Computed values

Compound  Symmetry  System  Theory  Result
Mn2FeRuNi2Ga2  P-4m2  -  DFT-HSE06  electronic DOS in a window of about ±0.4 eV centered on the Fermi energy 0.198 states/eV per atom; near-EF spin polarization 49.68 %; largest atomic spin magnetic moment 4.065 μB
Ba2ZnO3  C2/c  H substituting for O (site 1 of 4), 1 in 12  DFT-r2SCAN  energy of substitution 5.16 eV
KNaPdSe2  Cmc21  Fe substituting for Pd, 1 in 6  r²SCAN+rVV10  calculated maximum bandgap in the neighbourhood of the Fermi energy 0.769 eV; calculated occupied-unoccupied gap 0.769 eV
ordered Mg0.4Cd0.6S0.2Se0.8  Cm  -  DFT-HSE06  onset of the high-absorption region (α ≥ 10/μm) 3.470 eV; reflectance at 589 nm 17.83 %; refractive index at a wavelength of 589 nm 2.461; extinction coefficient κ (λ = 589 nm) 0.014; refractive index at a wavelength of 193 nm 2.354; extinction coefficient κ (λ = 193 nm) 1.659